First-principles data

We ran HSE06 hybrid DFT on orthorhombic Sr2Al6O11 (No. 58) and found that its electronic dielectric constant is 2.83, its refraction index is 1.68, its refractive index anisotropy (Δn) is 0.007, its optical reflectivity at photon energies below E_g is 0.065 and its electronic polarisability is 20.3 Å³ per formula unit. We ran r2SCAN meta-GGA on layered hexagonal MgMoN2 and found that its root mean square displacement (RMSD) of nitrogen atoms along a single axis at 0 K is 4.7 pm, its root mean square displacement (RMSD) of nitrogen atoms along a single axis at 300 K is 5.5 pm, its root mean square displacement (RMSD) of magnesium atoms along a single axis at 0 K is 4.6 pm, its root mean square displacement (RMSD) of magnesium atoms along a single axis at 300 K is 5.9 pm, its root mean square displacement (RMSD) of molybdenum atoms along a single axis at 0 K is 2.6 pm and its root mean square displacement (RMSD) of molybdenum atoms along a single axis at 300 K is 3.8 pm. Measurements on NiSnO3 (phase not stated) find a static permittivity of 10 (ceramic, 293 K, at 1 MHz). We ran r2SCAN+U and HSE06 on rhombohedral NiSnO3 (No. 148) and found that its static k value is 10.0. When monoclinic PdGeO4 (No. 12) is calculated with r2SCAN+rVV10, the phonon free energy at 50 K is 80 meV/atom, the phonon free energy at 100 K is 79 meV/atom, the phonon free energy at 200 K is 74 meV/atom, the phonon free energy at 298 K is 62 meV/atom, the phonon free energy at 600 K is -7 meV/atom and the phonon free energy at 1000 K is -153 meV/atom. We ran r2SCAN meta-GGA on YCu2InO4 (P-3m1) and found that its calculated smallest valence-to-conduction band separation at the same k-point is 1.29 eV. When orthorhombic WPt (No. 51) is calculated with PBEsol + spin-orbit coupling, the superconducting T_c for a Coulomb pseudopotential of 0.10 is 0.66 K and the superconducting T_c for a Coulomb pseudopotential of 0.16 is 0.00 K. When electrons in Na3As (P63/mmc) is calculated with r2SCAN + spin-orbit coupling (remark: The undoped crystal's own electrons and holes change the coefficient by 10 μV/K or more up to 10¹⁸ per cm³ at 900 K, and the second set's often at heavier doping and lower temperature too. Those values hang on the gap, and on giving electrons and holes the same relaxation time. r2SCAN usually makes a gap too narrow. HSE06 gives these bands a gap of 0.66 eV), the S (900 K, doping 1e+18 cm⁻³) is -292 μV K⁻¹, the S (900 K, doping 1e+19 cm⁻³) is -180 μV K⁻¹ and the S (900 K, doping 1e+20 cm⁻³) is -67 μV K⁻¹. We ran HSE06 + spin-orbit coupling on positive charge carriers (holes) in majindeite (Mg2Mo3O8) (remark: The holes are so heavy that they may hop rather than move in bands, which the calculation assumes) and found that its S (600 K, doping 1e+18 cm⁻³) is 868 μV K⁻¹, its S (600 K, doping 1e+19 cm⁻³) is 669 μV K⁻¹, its S (600 K, doping 1e+20 cm⁻³) is 471 μV K⁻¹ and its S (600 K, doping 1e+21 cm⁻³) is 270 μV K⁻¹. We ran r2SCAN+rVV10 and HSE06 on monoclinic IrF5 (No. 15) and found that its static k value is 4.1. When orthorhombic CaMo2O4 (No. 59) is calculated with r2SCAN+U, the 1D u_rms(Ca) at 298 K is 0.083 Å, the 1D u_rms(Mo) at 298 K is 0.066 Å and the 1D u_rms(O) at 298 K is 0.079 Å. When the inner-shell 3d electrons of Ba atoms in α-BaCu2S2 (reference: barium, in space group 229) is calculated with r2SCAN meta-GGA, the core-level-to-VBM binding energy difference is 779.90 eV, the ΔBE is -0.60 eV, the initial-state contribution to the core-level shift is -1.67 eV and the screening contribution to ΔE_B is 1.07 eV. We ran r2SCAN meta-GGA on monoclinic LaWBO6 (No. 4) and found that its stiffness coefficient c46 is -8.0 GPa.